We ran r2SCAN+rVV10 with HSE06 band edges on L10 MnPt(110)/rhombohedral RbSmO₂(10-14) (remark: this method failed a lab check: a barrier's change between two metals on one substrate; 4f levels left out) and found that its E_c − E_F at the interface is 1.95 eV and its E_F − E_v at the interface is 2.94 eV. We ran a dielectric-dependent hybrid + spin-orbit coupling on the BaTiO₃/LaScO₃ heterojunction on KNbO₃(001) (remark: this method failed a lab check: barrier for electrons) and found that its conduction band discontinuity ΔE_c (positive if higher in LaScO₃) is 2.80 eV. We ran r2SCAN+rVV10 on bilayer ZrSe3 and found that its interfacial normal stiffness is 57.4 GPa/nm, its shear stiffness K_s is 15.3 GPa/nm and its vertical gap between the layers' outermost atomic centres is 3.16 Å. When the C₄₉-TiSi₂/InP(110) interface is calculated with r2SCAN with HSE06 band edges (remark: this method failed a lab check: a barrier's change between two contacts on one III–V crystal; this method failed a lab check: a barrier's change between two nitrides or other such compounds on Si or Ge), the E_c − E_F at the interface is 0.425 eV and the E_F − E_v at the interface is 0.911 eV. We ran r²SCAN on the (101) surface of CaZr2Ir2 (I4/mmm) and found that its surface energy γ is 1.5 J/m². We ran r2SCAN+rVV10 on cubic LuNiSb(100) on cubic Si(100), fit 2 and found that its work per unit area to separate the interface into two free surfaces is 2.25 J/m², its minimum interfacial distance is 2.21 Å and its interface dipole potential is -1.13 eV. We ran r2SCAN+rVV10 on cubic ScF₃(100) on cubic BaZrO₃(100) and found that its work per unit area to separate the interface into two free surfaces is 1.78 J/m², its minimum interfacial distance is 2.01 Å and its interface dipole potential is 4.66 eV. When a-SiO₂ with a CoZr metal gate is calculated with r²SCAN (remark: a learned potential made the glass), the effective workfunction Φ_eff is 3.42 eV, the Φ_m of the separated electrode is 3.18 eV and the work of separation W_sep without relaxation is 2.06 J/m². When a-ZrO₂ with a Ti₃Y metal gate is calculated with r²SCAN (remark: a learned potential made the glass), the Φ_m of the separated electrode is 3.22 eV and the work of separation W_sep without relaxation is 4.54 J/m². We ran HSE06 with r2SCAN's spin-orbit shift on 1L-HfSe₃/1L-In2Se3-tet and found that its calculated band gap E_g of In₂Se₃-tet is 1.50 eV and its calculated band gap E_g of HfSe₃ is 1.05 eV. We ran r2SCAN+rVV10 on cubic SrCl₂(111) on hexagonal WSe₂(0001) and found that its work per unit area to separate the interface into two free surfaces is 0.200 J/m², its minimum interfacial distance is 3.43 Å and its interface dipole potential is 0.0913 eV. We ran r2SCAN+rVV10 with HSE06 band edges on 1T-PtTe₂(0001)/orthorhombic Pb₃O₄(110) (remark: this method failed a lab check: a barrier's change between two metals on one substrate) and found that its E_c − E_F at the interface is 0.434 eV and its E_F − E_v at the interface is 1.31 eV.